Simulation summary

PBEsol run on La3FeC3 (100) in Cmcm, thickness t = 8.6 Å finished: density of states within about 0.2 eV of the Fermi energy = 0.778 states/eV per atom, spin polarization near EF = 2.68 %, maximum local spin moment = 0.907 μ_B
SG4 run on MgCu2In in P6_3/mmc finished: density of states within about 0.4 eV of the Fermi energy = 0.286 states/eV per atom
r2SCAN+D3(BJ) run on TaAsO5 in P4/n, (100) surface, 10.0 Å film finished: conduction band minimum below the vacuum level = 5.18 eV
HSE12s run on Y2Pd6B (0001) in R-3m, thickness t = 4.6 Å finished: density of states within about 0.2 eV of the Fermi energy = 0.279 states/eV per atom